DFT results

formula & symmetry & functional & formation energy from the elements [eV per atom] & measured \\
\hline
InGeTe$_3$ & P-31m, #162 & vdW-DF-cx & -0.2 & - \\
Sr$_3$Lu$_4$O$_9$ & R3, #146 & r²SCAN & -3.5 & - \\
HfMoN & P-62m, #189 & r²SCAN & -0.3 & - \\
FeAsTe & P21/c & r²SCAN & -0.1 & - \\
Mg3Zn2Ga3 & Cmcm & r²SCAN & -0.1 & - \\
Li$_3$Ca$_2$SbO$_6$ & Fddd, #70 & r²SCAN & -2.4 & - \\
BaAl$_2$O(BO$_3$)$_2$ & R32, #155 & HSE06 & -3.0 & - \\
Cs$_{12}$Rb & Im-3, #204 & r²SCAN & 0.0 & - \\
Na$_2$Co$_{12}$Si$_7$ & P-6, #174 & r²SCAN & -0.2 & - \\
Cr$_5$O$_{12}$ & Pbcn, #60 & r2SCAN+U & -1.8 & formation enthalpy = -2935.1 kJ/mol, or -1.7894 eV/atom (298 K) \\
TlGdW$_2$O$_8$ & C2/c, #15 & r2SCAN+U & -2.5 & - \\
ScCo & Pm-3m, #221 & r²SCAN & -0.3 & - \\
Lu3Co2Ge7 & Cmmm & r²SCAN & -0.5 & - \\
HoBiO3 & R3c & r²SCAN & -2.6 & - \\
Ba5Au4 & Cmce & r²SCAN & -0.7 & - \\
Ir2ZrSi & Cmcm & r²SCAN & -1.0 & - \\